Q: What does MS-B86bl give for the (001) surface plane of cubic Ni₄AgS₈ (nickel silver sulfide) (F4̄3m) (9.6 Å thick)?
A: The density of states N(E) averaged over approximately EF ± 0.2 eV is 0.442 states/eV per atom.

Q: What does SevenNet-0 (machine-learned potential) give for the (110) surface plane of tetragonal intermetallic Ti₅Fe₄Rh (P4/mmm) (8.3 Å thick)?
A: The surface energy per unit area is 1.85 J m-2.

Q: What does PBEsol give for the (100) surface plane of orthorhombic BiF₃ (bismuth fluoride) (Pnma) (13.0 Å thick)?
A: The electron affinity (EA) is 3.08 eV.

Task: estimate the GW (G0W0@r2SCAN) result for trigonal InAlBP₃ (P3m1).
Answer: calculated band gap Eg 0.95 eV

Task: estimate the r²SCAN result for the V(As)× defect (site 4 of 5) in orthorhombic GaAl₅PAs₅ (Pmm2) (supercell size: 24 atoms).
Answer: mean outward displacement of first-shell atoms from the defect site -0.146 Å and largest atomic shift in the host crystal 0.882 Å

Q: What does PBEsol give for monoclinic Al₂TeSSe (Cc)?
A: The E_form is -0.72 eV atom⁻¹.

Task: estimate the SevenNet-0 (machine-learned potential) result for tetragonal Ni₃PdSi₄ (nickel palladium silicide) (I4mm).
Answer: highest Gamma-point phonon wavenumber of the calculated cell 404.7 cm-1

Q: What does PBEsol give for the Fe(Co) defect in tetragonal intermetallic Hf₃RhCo₂ (P4/mmm) (sublattice concentration 1/8)?
A: The density of states N(E) averaged over approximately EF ± 0.4 eV is 0.898 states/eV per atom and the spin polarisation near the Fermi level is -1.46 %.

Task: estimate the AM05 result for tetragonal intermetallic CoAl₅ (I4/mcm).
Answer: density of states N(E) averaged over approximately EF ± 0.4 eV 0.328 states/eV per atom

Q: What does HSE06 give for a neutral Ga vacancy in VCuGa2 (P4/mmm) (32-atom cell, from the pure elements) (remark: doubtful: it includes the strain energy of another functional's geometry)?
A: The defect formation enthalpy ΔHf is 2.08 eV.

Q: What does r²SCAN give for Ga4PSb3 (P-43m)?
A: The volumetric mass density is 5.288 g/cc, the average nearest-neighbor distance ⟨dNN⟩ is 2.512 Å, the lattice parameter along the a axis is 5.963 Å and the mean nearest-neighbour (NN) distance of antimony for a coordination number of 4 is 2.633 Å.

Task: estimate the PBEsol result for the (100) surface plane of monoclinic KAuBr₃ (potassium gold bromide) (C2/m) (5.4 Å thick).
Answer: ionization potential (IP) 5.28 eV